formula; symmetry; method; DOS within ~0.4 eV of EF [states/eV per atom]
ordered Hf0.5Zr1.5Pd; P4mm; r²SCAN; 0.662